First-principles data

At the B3LYP-D4/C-PCM level, the third intermediate in the aqueous cleavage of the Si-N bond of Si(NH2)2(OH)-NHSiH3 (a cluster model of silicon nitride) by HCl (3 further explicit waters, etchant at 1 mol/L, its parts already together, associative path; at this point: adduct) shows a r(Si–N_leaving) of 2.025 Å, a d(Si–Cl) of the new bond of 2.460 Å and a new bond–leaving group bond angle of 86 degrees. According to B3LYP-D4/C-PCM, Si(NH₂)(OH)₂–N(SiH₃)₂ in an aqueous environment (reactant state, dash marks the bond to be attacked) has a r(Si–N_leaving) of 1.724 Å. According to B3LYP-D4/C-PCM, the first transition state in the aqueous cleavage of the Si-N bond of Si(NH2)F2-NH2 (a cluster model of silicon nitride) by HF with H3O⁺ (3 further explicit waters, etchant at 1 mol/L, its parts already together, associative path; at this point: Si-F forms and H transfer) has a r(Si–N_leaving) of 1.661 Å, an imaginary frequency magnitude of 134 1/cm, an interatomic distance r(Si-F) for the developing bond of 2.420 Å and an entering group–reaction centre–leaving group angle of 78 degrees. According to B3LYP-D4/C-PCM, the first intermediate in the aqueous cleavage of the Si-N bond of Si(NH2)2F-NHSiH3 (a cluster model of silicon nitride) by F⁻ (3 further explicit waters, etchant at 1 mol/L, associative path; at this point: adduct) has a r(Si–N_leaving) of 1.745 Å, a d(Si–O) of the new bond of 1.833 Å and a new bond–leaving group bond angle of 90 degrees. According to B3LYP-D4/C-PCM, IM2 along the aqueous-phase pathway for Si–N bond breaking by the H₂PO₄⁻ anion in the Si(NHSiH₃)₂(OH)-NHSiH₃ cluster model of silicon nitride (3 further explicit waters, etchant at 1 mol/L, associative path; at this point: adduct) has a r(Si–N_leaving) of 2.075 Å. According to B3LYP-D4/C-PCM, the third transition state in the aqueous cleavage of the Si-N bond of Si(NH2)2F-NHSiH3 (a cluster model of silicon nitride) by HF with HCl (3 further explicit waters, etchant at 1 mol/L, its parts already together, associative path; at this point: Si-O forms) has a r(Si–N_leaving) of 1.886 Å, an imaginary frequency magnitude of 72 1/cm, an interatomic distance r(Si-O) for the developing bond of 2.725 Å and an entering group–reaction centre–leaving group angle of 75 degrees. According to B3LYP-D4/C-PCM, the first transition state in the aqueous cleavage of the Si-N bond of Si(NH2)2F-NHSiH3 (a cluster model of silicon nitride) by acid hydrolysis with H3O⁺ (3 further explicit waters, etchant at 1 mol/L, associative path; at this point: Si-O forms) has a r(Si–N_leaving) of 1.684 Å, an imaginary frequency magnitude of 66 1/cm, an interatomic distance r(Si-O) for the developing bond of 2.846 Å and an entering group–reaction centre–leaving group angle of 80 degrees. According to B3LYP-D4/C-PCM, the third saddle point on the path by which the HF₂⁻ anion cleaves the Si–N bond of the silicon nitride model compound SiF₃-NHSi(OH)₃ in water (3 further explicit waters, etchant at 1 mol/L, associative path; at this point: Si-O forms) has a r(Si–N_leaving) of 1.930 Å, an imaginary frequency magnitude of 89 1/cm, an interatomic distance r(Si-O) for the developing bond of 3.195 Å and an entering group–reaction centre–leaving group angle of 89 degrees. According to ωB97X-D3(BJ), the transition state of the gas-phase ligand exchange SiH(N(CH3)2)3 + AlH3 → SiH2(N(CH3)2)2 + AlH2(N(CH3)2) (singlet pathway) has a length of the breaking Si–N bond of 1.88 Å, a bond order (Mayer) of the Si–N bond undergoing cleavage of 0.74, a length of the breaking Al–H bond of 1.76 Å, a bond order (Mayer) of the Al–H bond undergoing cleavage of 0.44, a Si···H separation in the nascent bond of 1.70 Å and a Mayer's bond order for the nascent silicon-hydrogen bond of 0.40. According to B3LYP-D4/C-PCM, the second transition state in the aqueous cleavage of the Si-N bond of Si(OSiH3)3-NHSiH3 (a cluster model of silicon oxynitride) by HF (3 further explicit waters, etchant at 1 mol/L, associative path; at this point: H transfer) has a r(Si–N_leaving) of 1.800 Å and an imaginary frequency magnitude of 741 1/cm. According to B3LYP-D4/C-PCM, the third activated complex formed as HF breaks the Si–N bond of Si(NH₂)F₂-N(SiH₃)₂ (a cluster mimicking silicon nitride) in aqueous solution (3 further explicit waters, etchant at 1 mol/L, associative path; at this point: 3 H transfers) has a r(Si–N_leaving) of 1.879 Å and an imaginary frequency magnitude of 490 1/cm. At the B3LYP-D4/C-PCM level, the third transition state in the aqueous cleavage of the Si-N bond of Si(NH2)3-NHSi(OH)3 (a cluster model of silicon nitride) by HF (3 further explicit waters, etchant at 1 mol/L, associative path; at this point: H transfer) shows a r(Si–N_leaving) of 2.065 Å and an imaginary frequency magnitude of 846 1/cm. According to B3LYP-D4/C-PCM, the fifth intermediate in the aqueous cleavage of the Si-N bond of Si(NHSiH3)F2-NHSiH3 (a cluster model of silicon nitride) by HF with H3O⁺ (3 further explicit waters, etchant at 1 mol/L, its parts already together, associative path; at this point: adduct) has a r(Si–N_leaving) of 1.944 Å, a d(Si–O) of the new bond of 1.755 Å and a new bond–leaving group bond angle of 91 degrees. At the ωB97X-D3(BJ) level, the gas-phase reaction NH3 + cyclo[NHSiH2NHSiH2] → NH2SiH2NHSiH2NH2 (second reactant: a molecular model of a silazane ring of two Si; surface modeled: silicon nitride) (remark: a structure keeps a stray imaginary mode) shows a length of the silicon–nitrogen bond that reacts in the second reactant of 1.73 Å, a Si–N Mayer bond order in the second reactant (reacting bond) of 1.05 and a Hirshfeld charge of the reacting Si atom in the second reactant of 0.42 e. At the B3LYP-D4/C-PCM level, the intermediate in the aqueous cleavage of the Si-N bond of SiH-NH at a corner of the cage Si4(NH)6, whose other corners bear H (a cluster model of silicon nitride) by water (helped by H3PO4) (3 further explicit waters, etchant at 1 mol/L, associative path; at this point: adduct) shows a r(Si–N_leaving) of 2.059 Å, a d(Si–O) of the new bond of 1.922 Å and a new bond–leaving group bond angle of 172 degrees. At the ωB97X-D3(BJ) level, the homogeneous gas reaction in which SiH₃N(CH₃)₂ and BH₃ swap ligands to yield SiH₄ and BH₂N(CH₃)₂ shows a length of the reacting Si–N bond in the first reactant of 1.72 Å, a Si–N Mayer bond order in the first reactant (reacting bond) of 1.11, a first reactant's Hirshfeld charge on silicon of 0.34 e, a length of the boron–hydrogen bond that reacts in the second reactant of 1.20 Å, a B–H Mayer bond order in the second reactant (reacting bond) of 0.98 and a Hirshfeld partial charge on the B atom of the second reactant of 0.18 e. At the B3LYP-D4/C-PCM level, the third transition state for cleavage of the Si–N bond in the SiBN cluster model Si(NH₂)₃-NHBH₂ by HF₂⁻ in aqueous solution (3 further explicit waters, etchant at 1 mol/L, associative path; at this point: Si-N breaks and H transfer) shows a r(Si–N_leaving) of 1.995 Å and an imaginary frequency magnitude of 617 1/cm. At the B3LYP-D4/C-PCM level, the third intermediate in the aqueous cleavage of the Si-N bond of Si(NH2)2F-NHSiH3 (a cluster model of silicon nitride) by H3PO4 (1 further explicit water, etchant at 1 mol/L, associative path; at this point: adduct) shows a r(Si–N_leaving) of 1.759 Å. According to B3LYP-D4/C-PCM, the first transition state in the aqueous cleavage of the Si-N bond of Si(OH)3-N(CH3)2 (a cluster model of SiCN) by acid hydrolysis with H3O⁺ (3 further explicit waters, etchant at 1 mol/L, associative path; at this point: Si-O forms) has a r(Si–N_leaving) of 1.898 Å, an imaginary frequency magnitude of 127 1/cm, an interatomic distance r(Si-O) for the developing bond of 2.253 Å and an entering group–reaction centre–leaving group angle of 176 degrees. According to B3LYP-D4/C-PCM, the second intermediate in the aqueous cleavage of the Si-N bond of Si(NHSiH3)F2-NHSiH3 (a cluster model of silicon nitride) by F⁻ (3 further explicit waters, etchant at 1 mol/L, associative path; at this point: adduct) has a r(Si–N_leaving) of 1.965 Å, a d(Si–O) of the new bond of 1.677 Å and a new bond–leaving group bond angle of 86 degrees. According to B3LYP-D4/C-PCM, the third saddle point on the path by which the OH⁻ anion cleaves the Si–N bond of the silicon nitride model compound Si(NH₂)F₂-NHSiH₃ in water (3 further explicit waters, etchant at 1 mol/L, associative path; at this point: Si-N breaks and H transfer) has a r(Si–N_leaving) of 2.142 Å and an imaginary frequency magnitude of 552 1/cm. At the B3LYP-D4/C-PCM level, the intermediate in the aqueous cleavage of the Si-N bond of SiH-NH at a corner of the cage Si4(NH)6, whose other corners bear H (a cluster model of silicon nitride) by water (3 further explicit waters, in pure water, associative path; at this point: adduct) shows a r(Si–N_leaving) of 1.954 Å, a d(Si–O) of the new bond of 1.782 Å and a new bond–leaving group bond angle of 89 degrees. According to B3LYP-D4/C-PCM, the second intermediate minimum along the reaction coordinate for Si–N scission by HF in the water-solvated silicon nitride model cluster Si(NHSiH₃)(NH₂)₂-NHSiH₃ (3 further explicit waters, etchant at 1 mol/L, associative path; at this point: adduct) has a r(Si–N_leaving) of 1.880 Å, a d(Si–F) of the new bond of 1.729 Å and a new bond–leaving group bond angle of 88 degrees. According to B3LYP-D4/C-PCM, the second activated complex formed as water breaks the Si–N bond of Si(NHSiH₃)₃-NH₂ (a cluster mimicking silicon nitride) with the help of H₂SO₄ in an aqueous medium (3 further explicit waters, etchant at 1 mol/L, its parts already together, associative path; at this point: H transfer) has a r(Si–N_leaving) of 1.978 Å and an imaginary frequency magnitude of 813 1/cm. According to ωB97X-D3(BJ), the transition state of the gas-phase reaction Si(CH3)3(N(CH3)2) + Si(OCH3)(OSiH3)3 → Si(CH3)3(OCH3) + Si(OSiH3)3(N(CH3)2) (singlet path; second reactant: a molecular model of a methoxy group; surface modeled: silica) has a Si···N separation in the nascent bond of 1.83 Å and a Mayer's bond order for the nascent silicon-nitrogen bond of 0.81. According to B3LYP-D4/C-PCM, the fifth intermediate in the aqueous cleavage of the Si-N bond of Si(NH2)2F-NHSiH3 (a cluster model of silicon nitride) by HF with acetic acid (3 further explicit waters, etchant at 1 mol/L, its parts already together, associative path; at this point: adduct) has a r(Si–N_leaving) of 1.970 Å, a d(Si–O) of the new bond of 1.707 Å and a new bond–leaving group bond angle of 91 degrees. According to B3LYP-D4/C-PCM, the third activated complex formed as HF breaks the Si–N bond of Si(NH₂)₂F-NHSiH₃ (a cluster mimicking silicon nitride) in aqueous solution (3 further explicit waters, etchant at 1 mol/L, associative path; at this point: 3 H transfers) has a r(Si–N_leaving) of 1.773 Å and an imaginary frequency magnitude of 1014 1/cm. At the B3LYP-D4/C-PCM level, the first intermediate in the aqueous cleavage of the Si-N bond of Si(NH2)3-NHSi(CH3)3 (a cluster model of SiCN) by acid hydrolysis with H3O⁺ (3 further explicit waters, etchant at 1 mol/L, associative path; at this point: adduct) shows a r(Si–N_leaving) of 1.749 Å, a d(Si–O) of the new bond of 1.921 Å and a new bond–leaving group bond angle of 91 degrees. According to B3LYP-D4/C-PCM, the first intermediate in the aqueous cleavage of the Si-N bond of Si(OSiH3)2(OH)-NHSiH3 (a cluster model of silicon oxynitride) by HF (3 further explicit waters, etchant at 1 mol/L, associative path; at this point: adduct) has a r(Si–N_leaving) of 1.752 Å, a d(Si–F) of the new bond of 1.740 Å and a new bond–leaving group bond angle of 91 degrees. At the B3LYP-D4/C-PCM level, the first transition state in the aqueous cleavage of the Si-N bond of Si(NH2)2F-NHSiH3 (a cluster model of silicon nitride) by F⁻ (no further explicit waters, etchant at 1 mol/L, associative path; at this point: Si-F forms) shows a r(Si–N_leaving) of 1.717 Å, an imaginary frequency magnitude of 107 1/cm, an interatomic distance r(Si-F) for the developing bond of 2.570 Å and an entering group–reaction centre–leaving group angle of 75 degrees. At the B3LYP-D4/C-PCM level, the second transition state in the aqueous cleavage of the Si-N bond of Si(OH)2-NH in the ring Si(OH)2NH(SiH2NH) (a cluster model of silicon nitride) by HF with H3O⁺ (3 further explicit waters, etchant at 1 mol/L, its parts already together, associative path; at this point: Si-N breaks) shows a r(Si–N_leaving) of 2.403 Å and an imaginary frequency magnitude of 148 1/cm. At the B3LYP-D4/C-PCM level, the second transition state in the aqueous cleavage of the Si-N bond of Si(NHSiH3)3-NH2 (a cluster model of silicon nitride) by H2O2 (keeping its O-O bond) (3 further explicit waters, etchant at 1 mol/L, associative path; at this point: Si-N breaks) shows a r(Si–N_leaving) of 2.592 Å and an imaginary frequency magnitude of 116 1/cm.